Relaxed structures from a DFT study of the gas-phase protolysis BBr3 + CH3SH → BBr2SCH3 + HBr

They can include metastable forms and fragments. Learned potentials proposed many of the starting structures.

A free molecule (1 B, 2 Br, 1 C, 3 H and 1 S atoms, singlet), relaxed in ωB97X-D3(BJ):
8
pbc="F F F"
C 0.891 -0.855 -0.492
H 1.886 -1.309 -0.39
H 0.123 -1.636 -0.44
H 0.824 -0.332 -1.454
S 0.713 0.308 0.878
B -0.899 1.001 0.675
Br -2.088 0.522 -0.736
Br -1.451 2.301 1.959

The reactants' complex (1 B, 3 Br, 1 C, 4 H and 1 S atoms, singlet), relaxed in ωB97X-D3(BJ):
10
pbc="F F F"
Br -1.048 -0.272 2.338
B 0.608 -0.449 1.271
Br 1.7 -2.034 1.72
Br 1.663 1.221 1.166
C -0.867 0.591 -1.117
H -1.79 0.675 -0.529
H -0.226 1.463 -0.936
H -1.105 0.471 -2.181
S -0.05 -0.896 -0.534
H 1.114 -0.768 -1.197
